DFT results

| formula | case | theory | remark | portion of the band attributable to the stated motion [%] |
|---|---|---|---|---|
| low-cristobalite SiO2(101) (single-silanol coverage: 4.9 nm⁻²) | band of the rock of CH2 bonded to two C (the 4th highest in wavenumber of 5 such; one mode per cell) at the reacting site after the step O-H* + Ir(EtCp)(cod) → O-Ir(cod)* + EtCpH (cod = 1,5-cyclooctadiene), simulation cell of 1.6 nm² | r2SCAN+rVV10 | the product may have lower forms | 62 |
| amorphous InGaZnO4 with 6.9 OH per nm² | band of the Ga-O stretch of O bonded to Ga and W (one mode per cell) at the reacting site before the step O-H* + O-WF5* → (O)2WF4* + HF (earlier: WF6 binds at O-H and loses F as HF), 1.2 nm² cell | r2SCAN+rVV10 | one small patch, and a learned potential made the glass; less sure, as it couples to atoms that were held | 62 |